Calculated properties

At the r2SCAN+rVV10 level, K3BrCl2 (P-3m1, no. 164) shows a K 3p orbital occupancy per atom of 6.0, a DOS-weighted average of E − E_VBM over occupied K 3p states of -11.35 eV, a Br 4p orbital occupancy per atom of 5.8, a DOS-weighted average of E − E_VBM over occupied Br 4p states of -0.44 eV, a Cl 3p orbital occupancy per atom of 5.8 and a DOS-weighted average of E − E_VBM over occupied Cl 3p states of -0.97 eV.

At the r2SCAN level, BaNi2Ga2 (Fddd) shows a Ga 4p orbital occupancy per atom of 2.5 and a Ga 4p-band center vs. EF (occupied states) of -2.45 eV.

At the r2SCAN level, Y2SbO2 (I4/mmm) shows an Y 4d orbital occupancy per atom of 1.4, an Y 4d-band center vs. EF (occupied states) of -4.30 eV, a Sb 5s orbital occupancy per atom of 1.7, a Sb 5s-band center vs. EF (occupied states) of -8.89 eV, a Sb 5p orbital occupancy per atom of 3.8 and a Sb 5p-band center vs. EF (occupied states) of -1.91 eV.

According to r2SCAN, Li2PbMg3O6 (C2/m) has a Pb 6s orbital occupancy per atom of 0.9, a DOS-weighted average of E − E_VBM over occupied Pb 6s states of -6.81 eV, a Pb 6p orbital occupancy per atom of 1.0, a DOS-weighted average of E − E_VBM over occupied Pb 6p states of -3.34 eV, an O 2p orbital occupancy per atom of 5.3 and a DOS-weighted average of E − E_VBM over occupied O 2p states of -1.63 eV.

According to r2SCAN+U, NaFeP2O8 (P-1, no. 2) has a Fe 3d orbital occupancy per atom of 5.6, a DOS-weighted average of E − E_VBM over occupied Fe 3d states of -5.81 eV, a P 3p orbital occupancy per atom of 1.1, a DOS-weighted average of E − E_VBM over occupied P 3p states of -5.07 eV, an O 2p orbital occupancy per atom of 4.9 and a DOS-weighted average of E − E_VBM over occupied O 2p states of -3.06 eV.

At the r2SCAN+U level, Sr3NiFe2O9 (P-3m1) shows a Ni 3d orbital occupancy per atom of 8.0, a Ni 3d-band center vs. EF (occupied states) of -3.61 eV, a Fe 3d orbital occupancy per atom of 5.6, a Fe 3d-band center vs. EF (occupied states) of -5.75 eV, an O 2p orbital occupancy per atom of 5.1 and an O 2p-band center vs. EF (occupied states) of -2.35 eV.

At the r2SCAN level, Sr3TiTa4O15 (Pc) shows a Ti 3d orbital occupancy per atom of 2.0, a DOS-weighted average of E − E_VBM over occupied Ti 3d states of -3.11 eV, a Ta 5d orbital occupancy per atom of 2.3, a DOS-weighted average of E − E_VBM over occupied Ta 5d states of -4.01 eV, an O 2p orbital occupancy per atom of 5.0 and a DOS-weighted average of E − E_VBM over occupied O 2p states of -2.47 eV.

According to r2SCAN, YZn5Ga2 (Immm, no. 71) has a Ga 4p orbital occupancy per atom of 3.4 and a Ga 4p-band center vs. EF (occupied states) of -3.38 eV.

According to r2SCAN, Y4ZnAl3 (P4/mmm) has an Y 4d orbital occupancy per atom of 2.3, an Y 4d-band center vs. EF (occupied states) of -1.95 eV, a Zn 3d orbital occupancy per atom of 9.9, a Zn 3d-band center vs. EF (occupied states) of -7.23 eV, an Al 3p orbital occupancy per atom of 2.2 and an Al 3p-band center vs. EF (occupied states) of -2.11 eV.

At the r2SCAN+rVV10 level, AsI3F6 (P-1, no. 2) shows a F 2p orbital occupancy per atom of 5.5 and a DOS-weighted average of E − E_VBM over occupied F 2p states of -4.65 eV.

According to r2SCAN, Ca5PdPt2 (I4/mcm, no. 140) has a Pd 4d orbital occupancy per atom of 9.7, a Pd 4d-band center vs. EF (occupied states) of -2.53 eV, a Pt 5d orbital occupancy per atom of 9.5 and a Pt 5d-band center vs. EF (occupied states) of -3.10 eV.

According to r2SCAN, PuPO (Cmcm) has a Pu 6d orbital occupancy per atom of 1.5, a Pu 6d-band center vs. EF (occupied states) of -4.62 eV, a Pu 5f orbital occupancy per atom of 5.2, a Pu 5f-band center vs. EF (occupied states) of -1.36 eV, a P 3p orbital occupancy per atom of 3.3 and a P 3p-band center vs. EF (occupied states) of -3.81 eV.

At the r2SCAN level, V2Co3Pt (Cmmm) shows a V 3d orbital occupancy per atom of 3.9, a V 3d-band center vs. EF (occupied states) of -2.17 eV, a Co 3d orbital occupancy per atom of 7.8, a Co 3d-band center vs. EF (occupied states) of -2.41 eV, a Pt 5d orbital occupancy per atom of 8.9 and a Pt 5d-band center vs. EF (occupied states) of -4.50 eV.

At the r2SCAN level, LiSr3RuO6 (R-3c, no. 167) shows a Ru 4d orbital occupancy per atom of 5.6, a DOS-weighted average of E − E_VBM over occupied Ru 4d states of -3.98 eV, an O 2p orbital occupancy per atom of 5.1 and a DOS-weighted average of E − E_VBM over occupied O 2p states of -2.18 eV.

At the r2SCAN+rVV10 level, C10H18N4O3 (Cmcm, no. 63) shows a N 2p orbital occupancy per atom of 3.3 and a DOS-weighted average of E − E_VBM over occupied N 2p states of -3.88 eV.

At the r2SCAN level, Pt5Cu6Ag (Cmmm) shows a Pt 5d orbital occupancy per atom of 9.2, a Pt 5d-band center vs. EF (occupied states) of -2.88 eV, a Cu 3d orbital occupancy per atom of 9.7, a Cu 3d-band center vs. EF (occupied states) of -2.28 eV, an Ag 4d orbital occupancy per atom of 9.8 and an Ag 4d-band center vs. EF (occupied states) of -4.77 eV.

At the r2SCAN+U level, La2MgWO6 (P-1, no. 2) shows an O 2p orbital occupancy per atom of 5.0 and a DOS-weighted average of E − E_VBM over occupied O 2p states of -4.17 eV.

At the r2SCAN level, YAu6Ga (C2/m) shows an Y 4d orbital occupancy per atom of 2.2, an Y 4d-band center vs. EF (occupied states) of -3.48 eV, an Au 5d orbital occupancy per atom of 9.7, an Au 5d-band center vs. EF (occupied states) of -4.74 eV, a Ga 4s orbital occupancy per atom of 1.4 and a Ga 4s-band center vs. EF (occupied states) of -6.59 eV.

According to r2SCAN+U, K4NpPu3O8 (R-3m, no. 166) has a Pu 6d orbital occupancy per atom of 1.2, a DOS-weighted average of E − E_VBM over occupied Pu 6d states of -4.63 eV, a Pu 5f orbital occupancy per atom of 5.3, a DOS-weighted average of E − E_VBM over occupied Pu 5f states of -1.12 eV, an O 2p orbital occupancy per atom of 4.9 and a DOS-weighted average of E − E_VBM over occupied O 2p states of -4.24 eV.

According to r2SCAN, KErO2 (R-3m, no. 166) has a K 3p orbital occupancy per atom of 6.0, a DOS-weighted average of E − E_VBM over occupied K 3p states of -12.23 eV, an Er 5d orbital occupancy per atom of 1.2, a DOS-weighted average of E − E_VBM over occupied Er 5d states of -1.69 eV, an O 2p orbital occupancy per atom of 5.0 and a DOS-weighted average of E − E_VBM over occupied O 2p states of -1.13 eV.

According to r2SCAN, YIrGaAl4 (P4/mmm, no. 123) has a Ga 4p orbital occupancy per atom of 2.2, a Ga 4p-band center vs. EF (occupied states) of -3.07 eV, an Al 3p orbital occupancy per atom of 2.0 and an Al 3p-band center vs. EF (occupied states) of -3.92 eV.

According to r2SCAN, Mn2Fe3Ge (I41/amd, no. 141) has a Mn 3d orbital occupancy per atom of 5.7, a Mn 3d-band center vs. EF (occupied states) of -2.78 eV, a Fe 3d orbital occupancy per atom of 6.8, a Fe 3d-band center vs. EF (occupied states) of -2.66 eV, a Ge 4s orbital occupancy per atom of 1.5 and a Ge 4s-band center vs. EF (occupied states) of -9.90 eV.

According to r2SCAN+rVV10, Cs2CuH3 (P63/mmc) has a Cs 5p orbital occupancy per atom of 6.0, a DOS-weighted average of E − E_VBM over occupied Cs 5p states of -9.20 eV, a Cu 3d orbital occupancy per atom of 9.8, a DOS-weighted average of E − E_VBM over occupied Cu 3d states of -1.42 eV, a H 1s orbital occupancy per atom of 1.5 and a DOS-weighted average of E − E_VBM over occupied H 1s states of -2.74 eV.

At the r2SCAN+rVV10 level, Li2CePaTe4 (P2/m, no. 10) shows a Ce 5d orbital occupancy per atom of 1.9, a Ce 4f orbital occupancy per atom of 1.3, a Ce 4f-band center vs. EF (occupied states) of -0.78 eV, a Pa 6d orbital occupancy per atom of 2.5, a Pa 5f orbital occupancy per atom of 1.9 and a Pa 5f-band center vs. EF (occupied states) of -0.68 eV.